Computed values

formula & space group & system & theory & remark & formation energy E$_{f}$ [eV] \\
\hline
TaSiTe & #129 & neutral Si-on-Te antisite defect ($\mathrm{Si_{Te}}$), 24-atom supercell, elemental reference states & SG4 & doubtful: it includes the strain energy of another functional's geometry & 1.31 \\
Ta$_{3}$Nb$_{2}$Au & #123 & neutral interstitial He ($\mathrm{He_{i}}$), 24-atom supercell, elemental reference states & r²SCAN+SOC & doubtful: it includes the strain energy of another functional's geometry & 3.22 \\
AmCl3 & P63/m & neutral Cl vacancy, 24-atom cell, Cl-rich & DFT-PBEsol & doubtful & 1.22 \\
Ga$_{7}$PAs$_{2}$Sb$_{4}$ & #44 & neutral Sb-on-As antisite defect ($\mathrm{Sb_{As}}$) (site 1 of 2), 28-atom supercell, elemental reference states & MS-B86bl & doubtful: it includes the strain energy of another functional's geometry & 0.52 \\
PdCuSn$_{4}$ & #69 & neutral Sn-on-Pd antisite defect ($\mathrm{Sn_{Pd}}$), 24-atom supercell, elemental reference states & optB88-vdW & doubtful: it includes the strain energy of another functional's geometry & 2.40 \\
Mg8Pd2Sn3 & Cmmm & neutral Mg vacancy (7-fold site), 26-atom cell, from the pure elements & DFT-r2SCAN & - & 1.22 \\
RbNaHgF$_{6}$ & #149 & neutral Rb self-interstitial ($\mathrm{Rb_{i}}$), 27-atom supercell, elemental reference states & DFT-PBEsol & - & -5.11 \\
LaHf$_{2}$Pd$_{9}$ & #123 & neutral Pd monovacancy ($\mathrm{V_{Pd}}$) (site 3 of 4), 24-atom supercell, elemental reference states & DFT-HSE06 & doubtful: it includes the strain energy of another functional's geometry & 2.62 \\